Calculated properties

CrOBr in Pmmn
functional: r2SCAN+rVV10
bulk modulus: 50 GPa

TiMoC2 in R-3m, no. 166
functional: DFT-r2SCAN
bulk modulus: 310 GPa

Ba4Au7SbF32 in P1, no. 1
functional: DFT-r2SCAN
bulk modulus: 26 GPa

Sr12HgCo5Si12O42 in P1, no. 1
functional: r2SCAN+U
bulk modulus: 94 GPa

Ag3Zn4F12 in Im-3, no. 204
functional: r2SCAN+rVV10
bulk modulus: 105 GPa

LiAu6Zn2 in P42/mnm, no. 136
functional: DFT-r2SCAN
bulk modulus: 121 GPa

Lu3Ir in Pnma, no. 62
functional: r2SCAN+rVV10
bulk modulus: 78 GPa

CaPt3O6 in Cmmm, no. 65
functional: r2SCAN+rVV10
bulk modulus: 214 GPa

Sr2Au2Bi in Cmmm, no. 65
functional: r2SCAN+rVV10
bulk modulus: 50 GPa

Ti5TaC6 in C2/m, no. 12
functional: DFT-r2SCAN
bulk modulus: 276 GPa

Y3Ni4As4 in Immm
functional: DFT-r2SCAN
bulk modulus: 125 GPa

Sc3Ga in P63/mmc
functional: DFT-PBEsol
bulk modulus: 64 GPa

Ag2CdIn2S5 in I-42d, no. 122
functional: DFT-r2SCAN
bulk modulus: 59 GPa

RaCo2V2O8 in I41/acd, no. 142
functional: r2SCAN+U
bulk modulus: 98 GPa

Ag3Sn2Si3P6 in I-43m, no. 217
functional: DFT-r2SCAN
bulk modulus: 76 GPa

La3InTe6 in P21212, no. 18
functional: DFT-r2SCAN
bulk modulus: 47 GPa

ordered Mg0.8Hg0.2Se in R3m, no. 160
functional: r2SCAN+rVV10
bulk modulus: 51 GPa

W2Al in I4/mmm, no. 139
functional: DFT-r2SCAN
bulk modulus: 228 GPa

NiPtF6 in R-3, no. 148
functional: r2SCAN+rVV10
bulk modulus: 60 GPa

Hf5MnSb2 in I4/mcm
functional: DFT-r2SCAN
bulk modulus: 121 GPa

Ba2Cd6In in P-3m1
functional: r2SCAN+rVV10
bulk modulus: 41 GPa

La7Ir3 in P63mc
functional: DFT-r2SCAN
bulk modulus: 51 GPa

MgZn2As2 in P-3m1, no. 164
functional: DFT-r2SCAN
bulk modulus: 70 GPa

Fe8Co2Ge in C2/m, no. 12
functional: DFT-r2SCAN
bulk modulus: 174 GPa